## phosphosilicate glass with one P to eight Si (modelled as Si32P4O74), one NH3 molecule, at one cell's lowest site, centred 2.25 Å from the nearest atom of the undisturbed glass, closest contact N to Si 1.98 Å, at rest
r2SCAN+rVV10 results
remark: the glass is a bond-switching model
Bader charge of the molecule: 0.06 e
longest bond length in the molecule: 1.030 Å
largest displacement of an atom of the glass: 0.50 Å
strain energy of the glass: 1.42 eV

## borophosphosilicate glass (BPSG) with 3 B and 2 P atoms per 14 Si atoms (Si28B6P4O75 cell), one N2 molecule, at one cell's bottleneck, in a ring of 5 Si, 2 B and 7 O atoms, centred 1.97 Å from the nearest atom of the undisturbed glass, closest contact N to B 2.59 Å, at the transition state
r2SCAN+rVV10 results
remark: the glass is a bond-switching model
Bader charge of the molecule: -0.02 e
bond length in the molecule: 1.113 Å
largest displacement of an atom of the glass: 1.21 Å
strain energy of the glass: 0.63 eV
strain energy that stays once the gas is removed: 0.04 eV

## porous organosilicate glass (SiCOH) with two methyl groups to three Si (modelled as Si27C18O45H54), one HCl molecule, at one cell's bottleneck, centred 2.37 Å from the nearest atom of the undisturbed glass, closest contact H to H 2.27 Å, at the transition state
r2SCAN+rVV10 results
remark: the glass is a bond-switching model; a lower path may be missing
Bader charge of the molecule: 0.01 e
bond length in the molecule: 1.283 Å
largest displacement of an atom of the glass: 0.46 Å
strain energy of the glass: 0.03 eV

## glassy SiO2, one H2 molecule, at the TS, bottleneck of one cell, ring = 9 Si + 9 O, d(bottleneck center–nearest atom) = 2.25 Å in the unperturbed host, guest–host d_min = 2.18 Å for H···O
r2SCAN+rVV10 results
remark: a learned potential made the glass
Bader charge of the molecule: 0.00 e
bond length in the molecule: 0.739 Å
largest displacement of an atom of the glass: 0.15 Å
strain energy of the glass: 0.08 eV

## hybrid organosilica glass (SiCOH) with CH2 substituted for one in four bridging oxygens (simulation cell Si32C16O48H32), one CO2 molecule, at one cell's bottleneck, in a ring of 9 Si, 1 C and 8 O atoms, centred 2.24 Å from the nearest atom of the undisturbed glass, closest contact O to H 2.08 Å, at the transition state
r2SCAN+rVV10 results
remark: the glass is a bond-switching model; a lower path may be missing
Bader charge of the molecule: -0.03 e
longest bond length in the molecule: 1.168 Å
largest displacement of an atom of the glass: 1.50 Å
strain energy of the glass: 0.70 eV

## amorphous C96H54 (a-C:H, [H] = 36 at.%), one CO molecule, at rest in the lowest-energy site of one cell, centered 2.64 Å from the nearest atom of the pristine glass, shortest contact O–H 2.67 Å
r2SCAN+rVV10 results
remark: the glass is a bond-switching model; for the intact gas, which may also react with the glass
Bader charge of the molecule: -0.03 e
bond length in the molecule: 1.137 Å
largest displacement of an atom of the glass: 0.07 Å
strain energy of the glass: 0.00 eV

## a-SiCN:H with 21 at.% H (modeled as Si46N32C26H28), one HF molecule, transition-state structure in one cell's limiting constriction, whose centre lies 1.75 Å from the nearest atom of the undistorted network, shortest contact 1.82 Å from guest F to host H
r2SCAN+rVV10 results
remark: the glass is a bond-switching model; for the intact gas, which may also react with the glass; the gas reacts beyond the saddle; one of the path's saddles is unconfirmed, so the barrier may be too low
Bader charge of the molecule: -0.09 e
bond length in the molecule: 0.947 Å
largest displacement of an atom of the glass: 0.28 Å
strain energy of the glass: 0.19 eV

## amorphous SiOCN with 11% H (modelled as Si40O40N18C10H14), one Cl2 molecule, at one cell's bottleneck, in a ring of 8 Si, 1 C, 2 N and 5 O atoms, centred 2.14 Å from the nearest atom of the undisturbed glass, closest contact Cl to H 2.41 Å, at the transition state
r2SCAN+rVV10 results
remark: the glass is a bond-switching model; for the intact gas, which may also react with the glass
Bader charge of the molecule: 0.01 e
bond length in the molecule: 1.981 Å
largest displacement of an atom of the glass: 0.22 Å
strain energy of the glass: 0.27 eV